GGA-PBEsol run on orthorhombic Ca₁₂BiP₂Sb₃O₃ in Fmm2, orthorhombic finished: alloy formation enthalpy from the I4mm parent compounds Ca₄BiSbO and Ca₄PSbO = 4.930 meV/atom, directional harmonic mean hole mass ⟨1/m_h*⟩⁻¹ = 0.279 m₀